With r2SCAN meta-GGA, we obtain for an O atom (bonded to 1 Ga and 2 Zn; 3.02 Å from the defect) at an O vacancy holding one H (charge -1; as H on metal; the missing O was bonded to 2 In and 1 Zn; nearest metals Zn at 1.8 Å, In at 2.3 Å, In at 2.3 Å, Ga at 3.2 Å and Ga at 3.7 Å) in InGaZnO$_4$ (amorphous, low density, 4.75 g/cm³) (remark: such values missed their lab check; a learned potential made the glass; metals trap two of the electrons, and in HSE06 such forms are almost never as stable as charge +1) a quadrupole coupling C_Q of ¹⁷O of 5.67 MHz and a field-gradient asymmetry η of 0.30.